When rhombohedral Sc₄Au₃Ge(10-10) (R-3m) (slab thickness = 6.8 Å) is calculated with TASK, the mean density of states in a window of roughly ±0.2 eV centred on EF is 0.563 states/eV per atom.
When the (100) surface of Y2Ni2Ga (Immm) (8.3 Å film) is calculated with HSE, the mean density of states in a window of roughly ±0.2 eV centred on EF is 0.508 states/eV per atom.
When hexagonal PtAu₃(11-20) (P-6m2) (slab thickness = 8.4 Å) is calculated with LDA (remark: doubtful), the mean density of states in a window of roughly ±0.2 eV centred on EF is 0.429 states/eV per atom.
When tetragonal NiCuZnAl(110) (P4mm) (slab thickness = 8.2 Å) is calculated with LDA, the mean density of states in a window of roughly ±0.2 eV centred on EF is 0.395 states/eV per atom.
When monoclinic Ca₃PdCu(010) (P2₁/m) (slab thickness = 8.3 Å) is calculated with HSE, the mean density of states in a window of roughly ±0.2 eV centred on EF is 0.465 states/eV per atom.
When the (100) surface of LaGe (Cmcm) (9.1 Å film) is calculated with r²SCAN, the mean density of states in a window of roughly ±0.2 eV centred on EF is 0.810 states/eV per atom.
When tetragonal Hf₅Mn₄Ga(110) (P4/mmm) (slab thickness = 8.9 Å) is calculated with r²SCAN, the mean density of states in a window of roughly ±0.2 eV centred on EF is 0.881 states/eV per atom, the electron spin polarization in an energy window around EF is -23.33 % and the maximum local spin moment is 3.562 μ_B.
We ran mTASK on the (010) surface of MgNi2As (Cmcm) (14.4 Å film) and found that its mean density of states in a window of roughly ±0.2 eV centred on EF is 0.370 states/eV per atom.
When TaWS3Te (Cm) is calculated with optB88-vdW, the mean density of states in a window of roughly ±0.2 eV centred on EF is 0.543 states/eV per atom.
We ran BEEF-vdW on orthorhombic Ta₅Co (Cmmm) and found that its mean density of states in a window of roughly ±0.2 eV centred on EF is 0.938 states/eV per atom.
When tetragonal Hf₄MoPd(110) (P4/mmm) (slab thickness = 11.7 Å) is calculated with HSE, the mean density of states in a window of roughly ±0.2 eV centred on EF is 0.895 states/eV per atom.
When monoclinic Y₂Pt₂In₃(001) (C2/m) (slab thickness = 13.6 Å) is calculated with HISS+SOC, the mean density of states in a window of roughly ±0.2 eV centred on EF is 0.450 states/eV per atom.
When tetragonal La₂ScTe₂S₂(100) (I4/mmm) (slab thickness = 9.5 Å) is calculated with r2SCAN+D3(BJ)-ATM, the mean density of states in a window of roughly ±0.2 eV centred on EF is 0.653 states/eV per atom.
We ran r²SCAN on monoclinic Ca₄PdIn(001) (C2/c) (slab thickness = 8.4 Å) and found that its mean density of states in a window of roughly ±0.2 eV centred on EF is 0.610 states/eV per atom.
We ran GGA-PBEsol on tetragonal TaNb₂Ge₂(100) (P4/mbm) (slab thickness = 10.2 Å) and found that its mean density of states in a window of roughly ±0.2 eV centred on EF is 0.565 states/eV per atom.
When H2V2O5 (C2/m) is calculated with LDA, the mean density of states in a window of roughly ±0.2 eV centred on EF is 0.300 states/eV per atom, the electron spin polarization in an energy window around EF is 97.08 % and the maximum local spin moment is 1.095 μ_B.